Simulation summary

ZnGa2Se3Te (P1) by DFT-PBEsol → calculated band gap 1.2 eV
ordered TaCuSiAs0.5P0.5 (P4mm) by LAK → calculated band gap 0.0 eV
Al5P2As2Sb (R3m), at 1.5 GPa by MACE-MPA-0 (machine-learned potential) (remark: without LO-TO splitting) → highest zone-center phonon frequency 448 cm⁻¹
InAl2P3 (I-4m2), +2% biaxial strain in the (001) plane by MS-B86bl → volume 23 Å³ per atom